{"formula": "hydroxylated m-ZrO₂(1̄11) with 4.5 × 10¹⁴ bridging OH/cm²", "case": "tricarbonyl(trimethylenemethane)ruthenium adsorbed, 1.33 nm² surface unit cell", "xc": "HSE06-D3(BJ)//r²SCAN+rVV10", "remark": "not checked against measurements", "molecular adsorption energy (negative if bound) [eV]": -0.89}